Formula & Space group & Case & Method & Result \\
\hline
LiAg2AuSi2P4 & C2 & temperature: 300 & Boltzmann equation in r2SCAN & mean relative spectral width of the phonon modes at 300 K from Boltzmann transport theory at the r²SCAN level 12.20 % \\
CaBi2O6 & P42/mnm & temperature: 300, grain: 50 & Boltzmann equation in r2SCAN & mean relative spectral width of the phonon modes at 300 K from Boltzmann transport theory at the r²SCAN level 1.92 %; fractional contribution of intermode tunnelling to κ_ph at T = 300 K from the phonon Boltzmann equation in r2SCAN 3.48 % \\
Tl4Te2SeS & Pmc21 & temperature: 300 & Boltzmann equation in r2SCAN+rVV10 & mean relative spectral width of the phonon modes at 300 K from Boltzmann transport theory at the r²SCAN level 12.97 % \\
YBiTiO5 & Pnma & temperature: 300 & Boltzmann equation in r2SCAN+rVV10 & mean relative spectral width of the phonon modes at 300 K from Boltzmann transport theory at the r²SCAN level 15.06 % \\